DFT results

BEEF-vdW gives layered hexagonal MgMoN2 (+2% [0001] uniaxial strain, lateral dimensions fixed) a calculated VBM–CBM gap of 0.91 eV.